Calculated properties

crystal  space group  case  method  remark  ionization energy [eV]
Ga2Fe2S5  P-3m1  two-dimensional crystal, 1 layer  v2-sregTM  not the ground state  4.35
CdC4N2H4Cl2(1 0 0) surface  C2/m  11.5 Å film  DFT-LDA  -  6.43
RuTaO4(1 1 0) surface  I41md  9.6 Å film  DFT (r2SCAN)  -  6.33
MgCaGe(0 0 1) surface  P4/nmm  14.6 Å film  DFT (PBEsol)  -  2.15